{"formula": "Na3Ca3AlP4", "sg": "P63mc", "case": "neutral P interstitial, 44-atom cell", "xc": "LDA", "remark": "doubtful: the moment doesn't fit the electron count, so bands are partly filled on this k-mesh", "net spin magnetisation per cell [μB]": 0.794, "maximum site-projected spin moment [μB]": 0.395}
{"formula": "K2SrNiN6O12", "sg": "Fm-3, #202", "case": "neutral V(N) center, 44-atom cell", "xc": "r2SCAN", "net spin magnetisation per cell [μB]": 5, "maximum site-projected spin moment [μB]": 1.485}
{"formula": "BaSr2ZnF8", "sg": "P2/m, #10", "case": "neutral V(F) center (4-fold site), 36-atom cell", "xc": "AM05", "remark": "doubtful", "net spin magnetisation per cell [μB]": 0.000, "maximum site-projected spin moment [μB]": 0.000}
{"formula": "CaGe2O5", "sg": "Pbam, #55", "case": "vanadium at the germanium position (6-fold site), 1 in 8", "xc": "r2SCAN", "net spin magnetisation per cell [μB]": 1, "maximum site-projected spin moment [μB]": 0.848}
{"formula": "spinel Mg2SiO4", "case": "Ta(Mg) center, 1 in 8", "xc": "PBEsol+SOC", "net spin magnetisation per cell [μB]": 0.927, "maximum site-projected spin moment [μB]": 0.606, "maximum absolute m_orb over all atomic sites [μB]": 0.065}
{"formula": "ordered In0.75Al0.25N", "sg": "Pm, #6", "case": "Hg(Al) center (site 1 of 2), 1 in 4", "xc": "r2SCAN+rVV10", "net spin magnetisation per cell [μB]": 0.987, "maximum site-projected spin moment [μB]": 0.357}
{"formula": "V4HfTiO10", "sg": "Amm2", "case": "neutral O vacancy (next to 1 Hf and 2 V), 48-atom cell", "xc": "B1WC", "net spin magnetisation per cell [μB]": 24, "maximum site-projected spin moment [μB]": 1.857}
{"formula": "Fr2CdTe2", "sg": "Ibam", "case": "Sb substituting for Te, 1 in 12", "xc": "r2SCAN", "net spin magnetisation per cell [μB]": 1, "maximum site-projected spin moment [μB]": 0.427}
{"formula": "Al2NP", "sg": "P3m1", "case": "O substituting for P (site 2 of 2), 1 in 8", "xc": "r2SCAN", "remark": "doubtful", "net spin magnetisation per cell [μB]": 0.221, "maximum site-projected spin moment [μB]": 0.011}
{"formula": "Cd2ZnSeTe2", "sg": "P3m1, #156", "case": "Sb(Te) center (site 3 of 4), 1 in 16", "xc": "PBEsol", "remark": "doubtful: the moment doesn't fit the electron count, so bands are partly filled on this k-mesh", "net spin magnetisation per cell [μB]": 0.556, "maximum site-projected spin moment [μB]": 0.122}
{"formula": "ScInCrF6", "sg": "C2, #5", "case": "neutral F(i) center, 27-atom cell", "xc": "LDA", "net spin magnetisation per cell [μB]": 11, "maximum site-projected spin moment [μB]": 3.956}
{"formula": "TlNbOF4", "sg": "C2", "case": "Ge substituting for Nb, 1 in 4", "xc": "r2SCAN", "net spin magnetisation per cell [μB]": 1, "maximum site-projected spin moment [μB]": 0.751}
{"formula": "ordered Sr0.75Ca0.25HfO3", "sg": "Pm, #6", "case": "Ta(Hf) center (site 1 of 2), 1 in 8", "xc": "PBEsol", "remark": "doubtful", "net spin magnetisation per cell [μB]": 0.185, "maximum site-projected spin moment [μB]": 0.051}
{"formula": "Nd2Pt2O7", "sg": "Fd-3m", "case": "neutral O vacancy (next to 4 Nd), 44-atom cell", "xc": "PBEsol", "remark": "doubtful", "net spin magnetisation per cell [μB]": 25.78, "maximum site-projected spin moment [μB]": 2.952}
{"formula": "ZnS", "sg": "P3m1", "case": "Sn substituting for S (site 8 of 8), 1 in 24", "xc": "PBEsol", "remark": "doubtful", "net spin magnetisation per cell [μB]": 0.119, "maximum site-projected spin moment [μB]": 0.021}
{"formula": "ordered AlP0.5As0.5", "sg": "Pca21, #29", "case": "neutral V(P) center, 32-atom cell", "xc": "r2SCAN", "net spin magnetisation per cell [μB]": 1, "maximum site-projected spin moment [μB]": 0.128}
{"formula": "MgIn2GeN4", "sg": "I-42m, #121", "case": "Cu(Mg) center, 1 in 5", "xc": "r2SCAN", "net spin magnetisation per cell [μB]": 1, "maximum site-projected spin moment [μB]": 0.530}
{"formula": "β-GaSe", "sg": "P63/mmc, #194", "case": "Pd(Ga) center, 1 in 16", "xc": "MGGAC", "remark": "doubtful: the moment doesn't fit the electron count, so bands are partly filled on this k-mesh", "net spin magnetisation per cell [μB]": 0.784, "maximum site-projected spin moment [μB]": 0.330}
{"formula": "Sr3CoPtO6", "sg": "R-3c, #167", "case": "Ga(Pt) center, 1 in 4", "xc": "r2SCAN+rVV10", "net spin magnetisation per cell [μB]": 13, "maximum site-projected spin moment [μB]": 2.726}
{"formula": "ferroelectric LiTaO3", "sg": "R3c, #161", "case": "Al(Ta) center, 1 in 8", "xc": "PBEsol", "net spin magnetisation per cell [μB]": 2, "maximum site-projected spin moment [μB]": 0.435}
{"formula": "Rb2K4SbBi", "sg": "P-6m2", "case": "Sr substituting for Rb (next to 3 Bi and 6 K), 25% Sr", "xc": "r2SCAN", "net spin magnetisation per cell [μB]": 0.920, "maximum site-projected spin moment [μB]": 0.087}
{"formula": "NiFe", "sg": "P63/mmc", "case": "Pt substituting for Ni, 1 in 18", "xc": "r2SCAN", "remark": "doubtful", "net spin magnetisation per cell [μB]": 63.2}
{"formula": "CsK2Cu3Sb2", "sg": "R-3m", "case": "neutral Sb vacancy, 32-atom cell", "xc": "mBEEF", "remark": "doubtful", "net spin magnetisation per cell [μB]": 0.999}
{"formula": "SrLaAgSTe2", "sg": "Cmcm, #63", "case": "Sb(Te) center, 1 in 12", "xc": "mBEEF", "remark": "doubtful", "net spin magnetisation per cell [μB]": 0.999, "maximum site-projected spin moment [μB]": 0.206}
{"formula": "YTl2InBr6", "sg": "R3", "case": "Pb substituting for Tl (site 2 of 2), 1 in 6", "xc": "LDA", "net spin magnetisation per cell [μB]": 1, "maximum site-projected spin moment [μB]": 0.139}
{"formula": "NaHf2VF11", "sg": "C2/m, #12", "case": "Br(F) center (site 1 of 5), 1 in 22", "xc": "PBEsol", "net spin magnetisation per cell [μB]": 6, "maximum site-projected spin moment [μB]": 2.345}
{"formula": "K6InTe4Cl", "sg": "P63mc, #186", "case": "I(Te) center (4-fold site), 1 in 8", "xc": "LDA", "remark": "doubtful: the moment doesn't fit the electron count, so bands are partly filled on this k-mesh", "net spin magnetisation per cell [μB]": 0.503, "maximum site-projected spin moment [μB]": 0.078}
{"formula": "ordered Cs1.5Na1.5As", "sg": "R-3m, #166", "case": "Cd(Na) center, 1 in 12", "xc": "r2SCAN", "remark": "doubtful", "net spin magnetisation per cell [μB]": 0.220, "maximum site-projected spin moment [μB]": 0.004}
{"formula": "Mn3Al9Si", "sg": "P63/mmc", "case": "Mg substituting for Mn, 1 in 6", "xc": "SOGGA", "remark": "doubtful: the moment doesn't fit the electron count, so bands are partly filled on this k-mesh", "net spin magnetisation per cell [μB]": 2.708, "maximum site-projected spin moment [μB]": 0.819}
{"formula": "BaRhBiO6", "sg": "P312, #149", "case": "neutral O(i) center, 27-atom cell", "xc": "r2SCAN", "net spin magnetisation per cell [μB]": 6, "maximum site-projected spin moment [μB]": 0.962}
{"formula": "In4Ga2TeSe5", "sg": "P3m1, #156", "case": "Zn(Ga) center (next to 1 In and 3 Se), 1 in 6", "xc": "revPBE0", "net spin magnetisation per cell [μB]": 1, "maximum site-projected spin moment [μB]": 0.143}
{"formula": "ordered In0.5Ga0.25Al0.25N", "sg": "I-4, #82", "case": "Cd(In) center (site 1 of 2), 25% Cd", "xc": "r2SCAN", "net spin magnetisation per cell [μB]": 1, "maximum site-projected spin moment [μB]": 0.231}